Simulation summary

| crystal | symmetry | functional | remark | ΔE_mix vs. Cmmm BaSr3S4 and Cmmm BaCa3S4 [meV atom⁻¹] |
|---|---|---|---|---|
| BaSr2CaS4 | Cmmm | LDA | doubtful: it includes the strain energy of another functional's geometry | -6.735 |